An In atom (bonded to 4 O; 3.28 Å from the defect) at an O vacancy holding one H (charge +1; as H on metal; the missing O was bonded to 1 In, 1 Ga and 2 Zn; nearest metals Ga at 1.9 Å, Zn at 2.0 Å, In at 2.3 Å, Zn at 2.6 Å and Ga at 3.5 Å) in amorphous InGaZnO4 of low density (5.53 g/cm³) was studied in LAK on r2SCAN geometries (remark: such values missed their lab check, which had only other elements; a learned potential made the glass; the sign means little, as η is near 1), where its ¹¹⁵In quadrupolar coupling constant C_Q equals 181 MHz.
interstitial O in amorphous In-Ga oxide (In:Ga = 1:5) (at a site where it rests at charge 0 as a peroxide ion, with O bonded to Ga at 1.95 Å, Ga at 1.98 Å, and O bonded to Ga at 1.92 Å, In at 2.58 Å) was studied in DFT-HSE06 (remark: a learned potential made the glass; not checked against measurements, and a related check on crystals missed; one site in one model), where its (0/−2) level relative to the valence band maximum equals 1.58 eV.
Within ωB97M-V//r2SCAN+rVV10, the reaction [C11H19O2]* + Hf(NMe2)4 → NMe2* + [C11H19O2]Hf(NMe2)3* (Hf(NMe2)4 = tetrakis(dimethylamido)hafnium) at a full inhibitor layer of 2,2,6,6-tetramethyl-3,5-heptanedione (enol) (bound by Hthd + OH* → C11H19O2* + H2O; 1.4 per nm²), less one molecule per cell, on amorphous SiO2 with 4.1 OH per nm² (1.45 nm² cell) (remark: not checked against measurements; from a constrained structure, not a true saddle; one patch of a glass that a learned potential made; the slab has a lower form) is found to have an energy of the transition state with respect to the separated reactants of 0.60 eV and a transition-state energy relative to the adsorbed state of 1.90 eV.
Within DD-RSH-CAM, W on Zr's site in HfZrO4 [P-1] (an ordered alloy) (remark: spin-orbit coupling matters here, and is left out; less sure for a partly filled d or f shell) is found to have a (+2/+1) level relative to the valence band maximum of 3.38 eV, a (+2/+1) level's depth below the conduction band minimum of 3.13 eV, a (+1/0) level relative to the valence band maximum of 4.01 eV and a donor ionization energy (+1/0) of 2.50 eV.
Within RPBE, the bcc Mo(110) / 9 atomic planes of O-terminated monoclinic MoO2(010) / bcc W(110) junction (bottom-up layer order, 12:3:12 surface meshes in the common cell, largest strain 3.8%, in-plane misorientation of close-packed rows 12° between layers 1 and 2 and 12° between layers 2 and 3) (remark: the same calculation in r2SCAN missed its lab check; an idealized interface; a layer is distorted or partly rebuilt; a lower structure may exist) is found to have a work of adhesion of the interface between the lower Mo and the MoO2 layer of 2.12 J/m^2 and an adhesion energy per unit area at the upper W/MoO2 interface of 2.22 J/m^2.
Within optB86b-vdW, an antiparallel bilayer of HfSe2 on ZrSe2 midway between AbC AcB and AbC BaC stacking (sites lettered from the bottom, anions in capitals, strained to a common lattice) (remark: not checked against measurements; sensitive to the choice of valence shells) is found to have a stacking energy with respect to AbC AcB of 14.37 meV per unit cell and an interlayer distance between facing atomic planes of 3.181 Å.
Sb-doped InGaZnO4 (R3m, 6.25% of Zn sites, 7.7×10²⁰ cm⁻³) (host crystal with unmixed Ga and Zn layers at its undoped r2SCAN lattice constants, regularly spaced neutral dopants on sites with mirror symmetry only, without spin-orbit effects) was studied in LAK on r2SCAN geometries (remark: not checked against measurements; the Fermi level is uncertain), where its E_F − E_C equals 0.686 eV.
Within RPBE, an Al atom occupying a Si lattice site in CaF2-type cobalt disilicide (remark: not checked against measurements) is found to have a defect relaxation volume of 3.4 Å3, a biaxial strain coefficient of the formation energy, (001) plane, tensile strain positive of -27 meV/% and a dE_f/dε (uniaxial stress ∥ [100], tensile ε > 0) of -8 meV/%.
Within rev-vdW-DF2, an ordered monolayer of the thiol C11H24S (R-SH → RS* + ½ H2, R = undecyl) on bare Co(0001) surface (4.76 molecules/nm², 1 per cell) is found to have a number of gauche dihedrals in the tail chains of 0 per cell, an avg. no. of bonds to substrate of 3 per molecule and a mean bond length between adsorbate S and surface Co of 2.26 Å.
Within B2GP-PLYP-D3(BJ)//ωB97X-D3(BJ), the gas-phase dissociation ZrCl2(NMe2) → ZrCl2 + NMe2 (remark: not checked against measurements) is found to have a bond strength (BDE, 0 K) of 4.23 eV.
substitutional point defect Cd_B in an unsupported h-BN monolayer was studied in dielectric-dependent range-separated hybrid r2SCAN (remark: the conduction band edge is a weakly bound state; such values missed their lab check), where its donor ionization energy (+1/0) equals 6.43 eV and its (0/−1) level's depth below the conduction band minimum equals 4.24 eV.
the bond scission of adsorbed AlF3 that gives AlF2* and F* on molybdenum (110) was studied in RPBE//rev-vdW-DF2, where its activation energy from the adsorbed reactant equals 0.56 eV and its TS energy vs. gas-phase reactant equals -0.73 eV.
PF2 on Si-terminated NiSi2(111) was studied in optB88-vdW//rev-vdW-DF2 (remark: the same calculation in rev-vdW-DF2 missed its lab check), where its formation energy taking HF(g), PH3(g) and H2(g) as reference states equals -1.27 eV.
a Si dangling bond (three Si back-bonds) near the interface of SiO2 on Si0.75Ge0.25(001) coherently strained to Si (0.8 Å into the Si0.75Ge0.25 from interface 2, total charge +1, reaction: Si-H + H in a bond of the channel → bare Si + H2) was studied in HSE06 + transition-state theory with a kT/h prefactor (remark: one path at one site in one model; the H2 is bound to the site; this method missed its lab check), where its zero-point-corrected log10 of the reverse reaction rate in s⁻¹ at 125 °C equals 8.2 and its zero-point-corrected log10 of the reverse reaction rate in s⁻¹ at 400 °C equals 10.4.
Within HISS, a near-interface Si dangling bond with three Si back-bonds at Al2O3/Si(001) (0.9 Å into the Si from interface 1, the upper (001) face of Si against Al2O3, total charge 0, reaction: Si-H + HF → Si-F + H2) (remark: one path at one site in one model; the bonds that change differ from those named; not checked against measurements) is found to have a ΔE_IS relative to a lone neutral passivated DB and HF gas of -0.16 eV, an E_TS − [E(neutral passivated site) + E(HF, gas)] of 1.84 eV, a relative energy of the final state (zero = neutral passivated site alone + HF gas) of -0.21 eV and a reaction energy ΔE_r with non-interacting reactants and non-interacting products of -0.74 eV.
Within B2GP-PLYP-D3(BJ)//ωB97X-D3(BJ), the gas-phase dissociative ionization e⁻ + LaCl2(NEtMe) → LaCl(NEtMe)⁺ + Cl + 2 e⁻ (remark: not checked against measurements) is found to have a thermochemical onset at 0 K of 10.47 eV.